Simulation summary

According to r²SCAN on HSE06 geometries, Ca on Zr's site next to interstitial H in monoclinic ZrO2 (space group P21/c) (charge 0, spin 1/2, about C1 symmetry, nucleus: Zr with 7 O at 2.05 to 2.32 Å, 2.14 Å from the atom with the most spin) (remark: this charge is never the stable one) has a ⁹¹Zr quadrupole coupling constant CQ of 23.4 MHz and a spin density integrated over the atom's Voronoi cell of -0.009 electrons.
At the DD-PBE0 on HSE06 geometries level, the Sc_{Hf}–Sc_{Hf} center in ordered Hf0.5Zr0.5O2 (space group Pc) (polar orthorhombic phase, Hf and Zr in alternate (001) planes, charge -1, spin 1/2, about C1 symmetry, nucleus: Zr with 7 O at 2.04 to 2.25 Å, 2.25 Å from the atom with the most spin) (remark: this charge is never the stable one) shows a ⁹¹Zr quadrupole coupling constant CQ of -32.2 MHz and a spin density integrated over the atom's Voronoi cell of -0.010 electrons.